Within GLLB-SC, monoclinic NaMg$_2$AlSeS$_3$ [Cm, monoclinic] ((010) in-plane biaxial strain of +1%) is found to have a mean electron mass of 0.31 m_e.
trigonal ScGe$_2$SbTe$_5$ [P3m1, trigonal] was studied in DFT-LDA, where its mean electron mass equals 0.21 m_e.
tetragonal Mg$_2$SeS [P-4m2, tetragonal] ([100] axis strained uniaxially by -2%) was studied in DFT-LDA, where its mean electron mass equals 0.23 m_e.
Within r²SCAN+D3(BJ), orthorhombic LiO$_2$Br [Cmcm, orthorhombic] is found to have a mean electron mass of 0.87 m_e.
Within r2SCAN meta-GGA, MgGeO3 [Pbca] (-1.5% biaxial strain in the (001) plane) is found to have a mean electron mass of 0.39 m_e.
Within DFT (PBEsol), orthorhombic germanium(IV) selenide [Fdd2, orthorhombic] (+5.4% shear, axes [100] and [010]) is found to have a mean electron mass of 1.05 m_e.
Within DFT (PBEsol), α-SrSiO3 [C2/c] (-1% biaxial strain in the (010) plane) is found to have a mean electron mass of 0.46 m_e.
orthorhombic C$_4$H$_{12}$Si [Pnma, orthorhombic] (2 GPa) was studied in r²SCAN+D3(BJ), where its mean electron mass equals 0.58 m_e.
Within rVV10, monoclinic C$_4$O$_2$S$_4$ [P2$_1$/c, monoclinic] (0.5 GPa) is found to have a mean electron mass of 3.08 m_e.
calcite-type manganous carbonate ([0001] axis strained uniaxially by +1%) was studied in DFT-LDA, where its mean electron mass equals 1.65 m_e.
Within rev-vdW-DF2, rhombohedral GeBi$_6$Te$_{10}$ [R-3m, rhombohedral] is found to have a mean electron mass of 0.11 m_e.
C4H10O [P1] was studied in rVV10, where its mean electron mass equals 1.89 m_e.
monoclinic C$_{20}$H$_8$S$_2$ [P2$_1$/c, monoclinic] was studied in SCAN+rVV10, where its mean electron mass equals 7.43 m_e.
Within LMBJ, Zn2HgS2Te [I-4m2] (at 1.5 GPa) is found to have a mean electron mass of 0.20 m_e.
BiSBr [Pnma] (on the lattice of BiSI) was studied in r²SCAN+D4, where its mean electron mass equals 0.48 m_e.
Within vdW-DF-cx, trigonal AgIrS$_2$ [P-3m1, trigonal] is found to have a mean electron mass of 0.24 m_e.